O vacancy near the amorphous Y₂O₃/amorphous SiO₂ interface, at a depth of 4.3 Å in amorphous SiO₂ from interface 1, 2-fold coordinated by Si by HSE06 (remark: one site in one model; a metastable level; not converged with the cell's size; this method missed its lab check) -> transition level above valence band of amorphous Y2O3 (+2/+1) 2.70 eV, transition level below conduction band of amorphous Y2O3 (+2/+1) 2.45 eV, transition level above valence band of amorphous SiO2 (+2/+1) 4.13 eV, transition level below conduction band of amorphous SiO2 (+2/+1) 3.35 eV